TcHg₂O₂F₄ [C2/m, No. 12]; r2SCAN+rVV10; conduction-band effective mass: 1.40 m_e
MgCu₂In intermetallic [P6₃/mmc, No. 194]; r²SCAN; B0: 88 GPa
strontium iron tantalum oxide Sr₃FeTa₂O₉ [C2/m, No. 12]; r2SCAN+U; electric field gradient Vzz at Fe: 18.0 ×10²¹ V/m²; Fe quadrupolar asymmetry parameter ηQ: 0.14; electric field gradient Vzz at Ta: 3.16 ×10²¹ V/m²; Ta quadrupolar asymmetry parameter ηQ: 0.41; unsigned quadrupole coupling constant (QCC) of Ta: 242 MHz; highest pure quadrupole resonance frequency of tantalum: 51.0 MHz
maricite MnNaPO₄ [Pnma, No. 62]; r2SCAN+U; net magnetic moment μ: 0.00 μB per atom
Ta₄VRu₃ intermetallic [P4/mmm, No. 123]; r²SCAN; ΔEf: -0.40 eV/atom
K3Sr2IrO6 [C2/m]; r²SCAN; ΔE_hull: 35 meV per atom; cohesive energy of the solid: 4.41 eV/atom; crystallographic density Dx: 4.99 g cm⁻³; energy of formation including the spin-orbit interaction: -1.894 eV/atom
sodium chromium vanadium selenide Na₃CrV₃Se₈ [R3̄m, No. 166]; r²SCAN; ΔEf: -1.06 eV/atom
indium gallium plutonium iodide In₂GaPuI₆ [R3, No. 146]; r2SCAN+rVV10; ΔE_hull: 79 meV per atom; cohesive energy of the solid: 2.85 eV/atom; crystallographic density Dx: 5.03 g cm⁻³; energy of formation including the spin-orbit interaction: -0.753 eV/atom
Rb3CeY2O6 [C2/m]; r2SCAN+U; ΔE_hull: 7 meV per atom; crystallographic density Dx: 5.22 g cm⁻³
Mg₈RhGa₂ intermetallic [C2/m, No. 12]; r²SCAN; B0: 53 GPa
silver vanadium fluoride AgV₂F₁₂ [P1̄, No. 2]; r2SCAN+rVV10; bandgap pressure coefficient αP: -22.4 meV/GPa; computed derivative of the band gap with respect to ln V: 0.48 eV; computed direct-gap volume deformation potential aV: 1.71 eV; d ln μ/d ln V of the magnetic moment μ: 0.03; bulk modulus of elasticity: 21.6 GPa
Li₂Ga intermetallic [Cmcm, No. 63]; r²SCAN; modulus of elasticity in shear: 31.2 GPa; Young's modulus of elasticity: 72.3 GPa; transverse contraction ratio: 0.16; crystallographic density Dx: 3.03 g cm⁻³; bulk modulus of elasticity: 34.6 GPa; A^U: 2.4
CoRh6Pt [C2/m]; r²SCAN; net magnetic moment μ: 0.00 μB per atom
lead oxide PbO₂ [C2/m, No. 12]; r²SCAN; single-crystal elastic constant C44: 40.3 GPa; single-crystal elastic constant C55: 20.4 GPa; single-crystal elastic constant C66: 46.3 GPa; single-crystal elastic constant C15: -35.7 GPa; single-crystal elastic constant C25: -26.5 GPa; single-crystal elastic constant C35: -23.6 GPa
silver iodide AgI [P6₃mc, No. 186]; r2SCAN+rVV10 shifted to the HSE06 gap; computed energy difference ΔE (absorption onset minus band gap): 0.05 eV; photon energy at which the direct absorption coefficient reaches 10 μm⁻¹: 3.82 eV; direct absorption coefficient at 589 nm: 0.00 per μm; ideal solar conversion efficiency of a 0.5 micron thick PV cell without phonon-assisted absorption: 10.7 %
silver osmium bromide Ag₃OsBr₉ [Cc, No. 9]; r2SCAN+rVV10; Os-projected spin moment magnitude from a calculation with spin-orbit coupling: 1.06 μ_B
La₃RuIn intermetallic [P6₃/mmc, No. 194]; r²SCAN; average La Bader charge: 1.04 e; average Ru Bader charge: -1.41 e; average In Bader charge: -1.70 e
FeCo2PtN [P4/mmm]; r²SCAN; N(EF) including spin-orbit coupling: 0.57 per eV per atom; atomization energy per atom with SOC: 4.89 eV/atom
TiNbAl₂ intermetallic [I4̄m2, No. 119]; r²SCAN; shortest Nb–Al bond length: 2.74 Å; shortest Ti–Al bond length: 2.74 Å
lithium manganese chromium fluoride LiMnCr₂F₈ [Cmm2, No. 35]; HSE06; largest sphere-integrated Mn moment magnitude: 4.26 μ_B; largest sphere-integrated Cr moment magnitude: 3.12 μ_B
YZr₂Ag intermetallic [P4mm, No. 99]; r²SCAN; electric field gradient Vzz at Y: -4.72 ×10²¹ V/m²; Y quadrupolar asymmetry parameter ηQ: 0.00; electric field gradient Vzz at Ag: -4.38 ×10²¹ V/m²; Ag quadrupolar asymmetry parameter ηQ: 0.00
(NH4)3KCu2Cl8·4H2O [P-4]; HSE06; computed Eg^dir: 3.89 eV
SrPtAuAl₂ intermetallic [P4/nmm, No. 129]; r²SCAN; N(EF) including spin-orbit coupling: 0.49 per eV per atom
zinc iron aluminum oxide Zn₃Fe₂Al₄O₁₂ [C2/m, No. 12]; r2SCAN+U shifted to the HSE06 gap; refractive index nb at 589 nm: 1.91; principal refractive index at 589 nm (axis inclined 30° to c): 1.92; refractive index n at 54° from [100] (λ = 589 nm): 1.98